compound; symmetry; system; theory; remark; result
amorphous oxide with a metal composition of In:Ga:Zn = 2:1:1; -; "In atom (bonded to 5 O; to 4 O without the defect; 3.80 Å from the defect) at an O vacancy holding two H (charge +2; as one H on metal and a hydroxyl; the missing O was bonded to 3 In; nearest metals In at 1.9 Å, In at 2.1 Å, In at 2.3 Å, In at 3.1 Å and Ga at 3.3 Å)"; r2SCAN meta-GGA; "not checked against measurements; a learned potential made the glass; without the cell's charged background, about 0.2 eV higher per unit of positive charge; with the core hole its sign may differ"; "initial-state In 1s binding energy relative to the average for indium in the defect-free film 0.42 eV; ΔE_B(In 1s, initial state) with respect to the same site in the defect-free cell 0.24 eV"
gaseous TiHF2; -; name: difluorohydridotitanium; binary-encounter-Bethe (BEB) theory on Hartree-Fock orbitals with an ωB97M-V threshold; "not checked against measurements; Hartree-Fock's electronic state may differ from DFT's"; "total electron-impact ionization cross section at 70 eV 5.24 Å²; total electron-impact ionization cross section at 100 eV 5.47 Å²; total electron-impact ionization cross section at 200 eV 4.88 Å²; total electron-impact ionization cross section at 500 eV 3.18 Å²; total electron-impact ionization cross section at 1000 eV 2.01 Å²"
Ta; Im-3m, No. 229; indium on a lattice site; r2SCAN meta-GGA; -; "ΔV_rel, 216-site supercell 3.0 Å^3; d_min(defect–Ta) 2.95 angstrom; Bader charge on the In point-defect atom -0.65 e"
a 5-atom Cu cluster on bare α-Al2O3(0001); -; unreacted with the surface; rev-vdW-DF2; "the same calculation in r2SCAN+rVV10 missed its lab check; the flat form isn't level"; energy of the heaped or upright form less the flat-lying form 0.31 eV
zinc-blende InP; F-43m; I on P's site, charge +2, no free-carrier scattering, 1e20 defects/cm³, 300 K, relaxation-time approximation; HSE06 (partly with r2SCAN force constants) + T-matrix and Boltzmann transport; "the same calculation in r2SCAN missed its lab check on dopants that give free carriers; the defect's scattering is probably a little low"; "50% accumulation frequency of the lattice thermal conductivity 0.78 THz; phonon MFP at 50% thermal conductivity accumulation 760 nm"
free pair of neutral strontium and tin atoms; -; lowest-energy electronic solution found, vs. two non-interacting atoms; scalar-relativistic ωB97M-V; not checked against measurements; "pair potential V(r) at r = 0.3 Å 11159.1 eV; pair potential V(r) at r = 0.35 Å 7651.9 eV; pair potential V(r) at r = 0.4 Å 5322.6 eV; pair potential V(r) at r = 0.45 Å 3770.1 eV; pair potential V(r) at r = 0.5 Å 2762.3 eV; pair potential V(r) at r = 0.6 Å 1596.2 eV"
amorphous SiO2 with 4.1 OH/nm²; -; "reaction [C2H3O2]* + Hf(MeCp)2Me2 → Me* + [C2H3O2]Hf(MeCp)2Me (Hf(MeCp)2Me2 = dimethylbis(methylcyclopentadienyl)hafnium) at a full inhibitor layer of acetic acid (bound by AcOH + OH* → C2H3O2* + H2O; 3.4 per nm²), lateral cell area 1.45 nm², under 10 Pa of gas"; transition-state theory on r2SCAN+rVV10; "not checked against measurements; one patch of a glass that a learned potential made; the separated products may be too high; the slab has a lower form; with estimated vibrations"; "activation energy from the local Arrhenius slope for gaseous product desorption at 250 °C 1.00 eV; log10(ν_des / s⁻¹) of the gaseous product at 250 °C 18.9; log10 of the first-order rate constant for desorption of the gaseous product in s⁻¹ at 250 °C 9.3"
B-doped (11-24)[1-100] symmetric tilt GB in hcp Ru; -; solute at its minimum-energy site, area per solute 0.65 nm²; r2SCAN meta-GGA; -; "closest B-Ru separation at the solute atom 2.15 angstrom; QTAIM charge of the B solute -0.14 e; V_Voronoi of the B solute 10.2 Å^3"
orthorhombic N5Ta3; -; lanthanum substitutional on tantalum, occupying 8f with 6 N neighbours averaging 2.09 Å, pure elements as chemical-potential references; r2SCAN with HSE06 band edges; not checked against measurements; "formation energy with the Fermi level at midgap 2.79 eV; defect charge state q (E_F at midgap) 0.00 e"
Ni/Si-terminated NiSi(010) with H in a subsurface interstitial position; -; axes b < a < c, 1.7 H atoms/nm², most stable site 2.15 to 4.3 Å deep; rev-vdW-DF2; -; "vibrational wavenumber of H in the frozen host (lowest of its three modes) 590 1/cm; ν_mid(H) (middle of 3 modes, fixed host) 767 1/cm; wavenumber ν̃ of the highest of three localised hydrogen vibrations in a static lattice 1087 1/cm"
ZB GaN:Zn,O (2.08% of cations replaced by Zn, 2.08% of anions by O); -; cell and ions relaxed to zero stress, single Ga47ZnN47O SQS cell; DFT (PBEsol); not checked against measurements; energy above the wurtzite phase 11.7 meV per formula unit
clean Si(001)-2×1, with one Ga atom just under the site; -; reaction SiH4(g) → SiH3* + H* (dissociative adsorption) at the two atoms of one dimer (bare Si and bare Si), 2.36 nm² cell; r2SCAN+rVV10; -; "d(Si-Si) of the new bond, product 2.34 angstrom; H-Si internuclear distance across the new bond in the optimized product structure 1.49 angstrom"
reaction Al(CH3CH(CH2)CH3)2(hfac)* → Al(CH3CH(CH2)CH3)(hfac)* + CH3CH(CH2)CH3* on Al-terminated θ-CuAl2(001); -; hfac: hexafluoroacetylacetonate; RPBE//rev-vdW-DF2; this method puts whole depositions too far uphill; Δ_rE for separately adsorbed species -0.63 eV
reaction Ni(CO)4* → Ni(CO)3* + CO* on Al/Ni-terminated NiAl(110) precovered with 3.2 CH3 per nm²; -; A = 0.94 nm²; rev-vdW-DF2; "this method missed its lab check on clean surfaces' barriers; it binds differently on the clean surface"; E_TS(covered) − E_TS(clean), both relative to the gas phase -1.41 eV
amorphous InGaZnO4; -; "O atom (bonded to 1 In and 2 Ga; 2.88 Å from the defect) at an O vacancy holding two H (charge 0; as two H on metals; the missing O was bonded to 3 In and 1 Ga; nearest metals Ga at 1.7 Å, In at 2.1 Å, In at 2.3 Å, In at 2.6 Å and Zn at 3.4 Å)"; r2SCAN meta-GGA; "such values missed their lab check; a learned potential made the glass"; "¹⁷O quadrupolar coupling constant C_Q 4.48 MHz; asymmetry parameter η of the electric field gradient tensor 0.63"
the gas-phase dissociative ionization e⁻ + CH2SiH3 → SiH3⁺ + CH2 + 2 e⁻; -; parent molecule: silylmethyl radical; ωB97M-V//ωB97X-D3(BJ); not checked against measurements; thermochemical threshold at 0 K 12.19 eV
amorphous oxide with a metal composition of In:Ga:Zn = 4:2:3; -; "Zn atom (bonded to 4 O; 3.09 Å from the defect) at an O vacancy holding two H (charge +2; as one H on metal and a hydroxyl; the missing O was bonded to 3 In; nearest metals In at 2.0 Å, In at 2.2 Å, In at 2.2 Å, Ga at 3.0 Å and Zn at 3.1 Å)"; r2SCAN meta-GGA; "such values missed their lab check; a learned potential made the glass"; "⁶⁷Zn quadrupole coupling constant (C_Q) 20.8 MHz; asymmetry parameter η of the electric field gradient tensor 0.49"
zircon-type HfO4Si; -; hafnium vacancy, overall spin moment 2 μB when the defect charge is +2, 1 μB when it is +1, metastable arrangement when it is +1; HISS; such values missed their lab check; photoluminescence linewidth at 0 K for recombination of a conduction-band electron with the defect in charge state +2 0.65 eV
amorphous oxide with a metal composition of In:Ga:Zn = 1:3:2; -; "O atom (bonded to 1 In, 1 Ga and 1 Zn; 3.83 Å from the defect) at interstitial H (charge +1; as a hydroxyl; nearest metals Zn at 2.4 Å, Zn at 2.5 Å, Ga at 2.6 Å, Zn at 2.7 Å and In at 2.7 Å)"; LAK on r2SCAN geometries; "such values missed their lab check; a learned potential made the glass"; ¹⁷O quadrupolar coupling constant C_Q 4.87 MHz
SiBr2I2 adsorbed on Si-terminated HfSi(210) (axes b < c < a); -; -; rev-vdW-DF2; "this method missed its lab check; an adsorbate has partly split; some starts fell apart, so it may be short-lived"; "E_ads (negative if bound) -3.22 eV; formation energy relative to HBr(g), SiH4(g), HI(g) and H2(g) -6.04 eV"
amorphous Si3N4 with 4.3 F and 4.3 NH per nm²; -; "reaction HfCp(NMe2)3 → Hf(C5H5)(NMe2)2* + NMe2* (opening one of the surface's Si-N bonds; HfCp(NMe2)3 = (cyclopentadienyl)tris(dimethylamido)hafnium), 1.16 nm² cell"; HSE06-D3(BJ)//r2SCAN+rVV10; "not checked against measurements; its edge-sharing tetrahedra may be unusually reactive; one patch of a glass that a learned potential made; the slab has a lower form"; energy of the adsorbed products relative to the separated reactants -1.21 eV
3C-CSi; F-43m, No. 216; vacancy–boron complex (V_{C}–B_{C}), minimum-energy configuration at every charge state; HSE06 hybrid DFT; not checked against measurements; "(0/-) defect level above the top of the valence band 2.03 eV; pressure coefficient of ε(0/-1) − E_V -4 meV/GPa; pressure coefficient of the (0/-1) transition level relative to the conduction band, as depth below the CBM 2 meV/GPa"
vacancy-compensated Be-doped Pca2₁ HfO2, Be on 6.25% of cation sites and vacancies on 3.12% of O sites; -; stress-free, one Hf30Be2O62 SQS, homogeneous ferroelectric reversal along the tetragonal-mediated path; DFT-LDA; "not checked against measurements; the tetragonal structure is distorted"; "ΔE_sw (switching barrier) 50.8 meV per formula unit; ΔE between final and initial polarization states, E_final − E_initial, with dopants kept on their original sites 30.1 meV per formula unit; spontaneous polarization P_s (half the switched charge along c) 46.8 μC/cm²"
amorphous In-Ga-Zn oxide (In:Ga:Zn = 2:2:1); -; "O atom (bonded to 2 In, 1 Ga and 1 Zn; to 1 In, 1 Ga and 1 Zn without the defect; 3.71 Å from the defect) at interstitial H (charge +1; as a hydroxyl; nearest metals Ga at 2.2 Å, Ga at 2.5 Å, Ga at 2.7 Å, In at 2.8 Å and Ga at 3.3 Å)"; r2SCAN meta-GGA; "not checked against measurements; a learned potential made the glass; without the cell's charged background, about 0.2 eV higher per unit of positive charge; with the core hole its sign may differ"; "initial-state O 1s binding energy relative to the average for oxygen in the defect-free film 0.17 eV; ΔE_B(O 1s, initial state) with respect to the same site in the defect-free cell 0.11 eV"
face-centred cubic Rh(111) contact with a 7-atomic-layer rocksalt-structure TaN(111) interlayer, Ta-terminated; -; layers named in order from the bottom, domain matching 4:3:4 in surface cells, strain within 0.1%, close-packed rows offset in azimuth by 30° then 30° relative to the preceding layer, two leads crystallographically aligned; r2SCAN meta-GGA; an idealized interface; "interlayer spacing between the TaN and the upper Rh 2.16 angstrom; smallest nitrogen-rhodium distance between the TaN and the upper Rh 3.53 angstrom; smallest tantalum-rhodium distance between the TaN and the upper Rh 2.41 angstrom"
B19 AuCd; Pmma, No. 51; (111) surface orientation, [1-10] transport direction, no grain boundaries, purely diffuse surface scattering; r2SCAN + a Boltzmann size-effect model; "not checked against measurements; its bulk resistivity comes from a calculation that missed its lab check"; "295 K resistivity of a 5 nm-thick film 14.7 micro-ohm cm; 295 K resistivity of a 10 nm-thick film 11.2 micro-ohm cm; 295 K resistivity of a 20 nm-thick film 9.18 micro-ohm cm"
aqueous [Ru(C10H8N2)(H2O)4]³⁺; -; "octahedral, doublet, ligand bound by 2 ring N; ligand, in any protonation state: 2,2′-bipyridine"; ωB97M-V/SMD//B3LYP-D4 with no outer waters; -; "HOMO level -9.631 eV; lowest virtual orbital energy ε_L (possibly a diffuse state) -1.862 eV; Gibbs energy of solvation in a continuum solvent -1644.7 kJ/mol; dipole moment about the center of mass 9.19 D"
CuSb3Zr5; P6_3/mcm, No. 193; r2SCAN-relaxed structure; LAK + Boltzmann transport with a constant mean free path; "the same calculation in r2SCAN missed its lab check; so anisotropic that a polycrystal's value can lie far from the mean"; "apparent Hall density at T = 295 K based on the magnitude of the average R_H 1.56 ×10²² cm⁻³; carrier Hall mobility normalised to a mean free path of 1 nm at 295 K 1.70 cm2/V·s"
vacancy-compensated La-doped Pca2₁ ZrO2, La on 6.25% of cation sites and vacancies on 1.56% of O sites; -; (111) thin film under +2% epitaxial strain, equal biaxial, one Zr30La2O63 SQS supercell, single-domain, Cartesian 1 along the longest lattice vector of the polar cell, 3 along +P with fluorite as the zero of polarization; r2SCAN+rVV10; -; "clamped-ion e33 0.58 C m⁻²; internal-strain part of the piezoelectric stress constant e33 -2.32 C m⁻²; frozen-ion elastic constant C33 394 GPa"
monoclinic (P21/c) Hf0.5Zr0.5O2 with La on 6.25% of the cation sites and compensating vacancies on 1.56% of the O sites; -; clamped to the polar phase's (001) plane at +3% biaxial strain, in its own lowest orientation, one quasi-random Hf15Zr15La2O63 cell; r2SCAN+rVV10; -; "calculated density 7.709 g/cm³; effective infrared-active mode frequency 321 1/cm"
amorphous form of HfF4; -; top Hf atom (originally bonded to 6 F) carrying 1 Br (the surface has 1 F fewer), cell area 1.39 nm²; r2SCAN+rVV10; one site of one small amorphous model; "Bader charge q of the hafnium atom 2.77 e; outward displacement of the Hf atom 0.00 angstrom; shortest Hf–surface bond length 2.06 angstrom; number of unbroken bonds between the Hf atom and the surface 4"
pristine TiN(100); -; "reaction Ru(EtCp)2 → C14H17Ru* + H* (by C-H scission, on the surface's metal atoms; Ru(EtCp)2 = bis(ethylcyclopentadienyl)ruthenium) at a full inhibitor layer of trimethoxy(propyl)silane (bound by Si(nPr)(OMe)3 → SiC5H13O2* + CH3O*; 1.7 per nm²), lateral cell area 1.78 nm², under 10 Pa of gas"; transition-state theory on optB88-vdW//r2SCAN+rVV10; "not checked against measurements; assumes that the H is carried off; from a constrained structure, not a true saddle; its electronic state is in doubt; other bonds change too; with estimated vibrations"; "lg(r_net / s⁻¹) per site, competing pathways excluded, T = 150 °C -17.2; lg(r_net / s⁻¹) per site, competing pathways excluded, T = 250 °C -14.1; lg(r_net / s⁻¹) per site, competing pathways excluded, T = 350 °C -12.0"